Calculated properties

* rhombohedral plumbous bromide (PbBr2) [R-3m], initial structure: R-3m, variant 2: AM05 (remark: doubtful: it includes the strain energy of another functional's geometry) energy relative to the R-3m (form 1) structure 1.14 meV/atom
* rhombohedral graphite (carbon) [R-3m], initial structure: C2/m: r²SCAN (remark: doubtful: it includes the strain energy of another functional's geometry) energy relative to the R-3m (form 1) structure -2.27 meV/atom